We ran r²SCAN on a HfRh/4H-SiC (0001) Schottky contact and found that its areal energy density of the interface is 1.36 J/m^2.
When a ZrRu/GaAs (001) Schottky contact is calculated with r²SCAN, the areal energy density of the interface is 0.82 J/m^2.
When Sc3Si5 on GaN(10-10) is calculated with r²SCAN, the areal energy density of the interface is -0.72 J/m^2.
When a TiRh$_{3}$/AlN (000$\bar{1}$) Schottky contact is calculated with r²SCAN, the areal energy density of the interface is 1.77 J/m^2.
We ran r²SCAN on Ni2P on 6H-SiC(0001) and found that its areal energy density of the interface is 1.40 J/m^2.
We ran r²SCAN on a Ta$_{5}$Si$_{3}$/β-Ga$_{2}$O$_{3}$ (100) Schottky contact and found that its areal energy density of the interface is 1.30 J/m^2.
We ran r²SCAN on a Sc$_{5}$Pb$_{3}$/Ge (111) Schottky contact and found that its areal energy density of the interface is -0.79 J/m^2.
When a GdSi/Si (001) Schottky contact, with Ir segregation is calculated with r²SCAN, the areal energy density of the interface is 0.53 J/m^2.
When a Rh$_{2}$Si/Si (001) Schottky contact, with Ga segregation is calculated with r²SCAN, the areal energy density of the interface is 0.34 J/m^2.
When a Ru$_{2}$Si/Si (110) Schottky contact, with Sn segregation is calculated with r²SCAN, the areal energy density of the interface is -0.15 J/m^2.
When a MoPt$_{2}$Si$_{3}$/GaAs (110) Schottky contact is calculated with r²SCAN, the areal energy density of the interface is 0.97 J/m^2.
When ZrRu on AlGaN2(0001) is calculated with r²SCAN, the areal energy density of the interface is 1.72 J/m^2.
When a ScAl$_{3}$/InAlP$_{2}$ (110) Schottky contact is calculated with r²SCAN, the areal energy density of the interface is -0.89 J/m^2.
When a Hf$_{2}$Ni/4H-SiC (0001) Schottky contact is calculated with r²SCAN, the areal energy density of the interface is 0.60 J/m^2.
When a Be$_{4}$B/GaN (10$\bar{1}$0) Schottky contact is calculated with r²SCAN, the areal energy density of the interface is 0.57 J/m^2.
When ScGe on c-BN(001) is calculated with r²SCAN, the areal energy density of the interface is 1.60 J/m^2.